According to r²SCAN, rhombohedral YInSe₃ (No. 148) has a unit-cell parameter a of 7.060 Å and a c of 18.96 Å.